First-principles data

diamond-cubic elemental silicon, vacancy-assisted diffusion of substitutional arsenic on silicon sites, q=0, unpaired electrons: 1; DFT (r2SCAN) (remark: this method missed its lab check); activation energy for 3D migration 1.13 eV
(100) VTiN₂ surface in P4/mmm, tetragonal, TiN termination above VN; DFT (r2SCAN); electron work function 3.26 eV
quartz-type aluminium arsenate, arsenic on the aluminum site (AsAl); DD-RSH-CAM (remark: further charges may be stable); transition level ε(2+/0) measured from the VBM 4.63 eV; transition level ε(2+/0) measured down from the CBM 4.65 eV
Ni₂CuAgF₈ in Cmmm, orthorhombic; DFT (r2SCAN); magnetization 0.16 T; DOS spin polarization at EF 100 %